Calculated properties

compound & symmetry & case & method & carbon adatom adsorption energy E_ad at the PBE level [eV] \\
\hline
FeSi2 (iron silicide) & C2/m & (20-1)-oriented surface & PBE & 1.29 \\